DFT results

At the GGA-PBEsol level, the antipolar Pbca phase of HfO2 with Ca substituted on 3.12% of the cation sites and 1.56% of the O sites vacant for charge compensation (epitaxially strained to the (111) plane of the polar phase at +3% biaxial strain, in its own lowest-energy orientation, single Hf31CaO63 SQS) (remark: not checked against measurements) shows a smallest pseudocubic lattice constant of 5.081 Å, an intermediate pseudocubic lattice parameter of 5.117 Å and a long-axis lattice parameter of the pseudocubic cell of 5.294 Å.